At the DD-PBE0 on HSE06 geometries level, Al on Ga's site next to Be on Ga's site in β-Ga2O3 in C2/m (charge +1, spin 1, on the Ga site with 4 O at a mean 1.84 Å and the Ga site with 6 O at a mean 2.00 Å, about C1 symmetry, nucleus: Ga with 4 O at 1.81 to 1.93 Å, 3.37 Å from the atom with the most spin) (remark: the sign means little, as η is near 1) shows a ⁶⁹Ga quadrupole coupling constant of 31.6 MHz.
According to r2SCAN ΔSCF on r2SCAN+rVV10 geometries, a C atom (bonded to 3 H and Al; C-Al 1.97 Å) of intact adsorbed AlMe3 on α-quartz SiO2(10-10) with 7.6 vicinal silanols per nm² (coverage 0.76 per nm²) (remark: not checked against measurements) has a C 1s photoelectron binding-energy shift ΔE_b, taking C bonded to 3 H and Al in gaseous (CH3)3Al as zero of -1.14 eV, an initial-state contribution to the C 1s core-level shift relative to C bonded to 3 H and Al in gas-phase AlMe3 of -0.47 eV and a ΔE_FS(C 1s) vs. C(3 H, Al) in AlMe3(g) of -0.67 eV.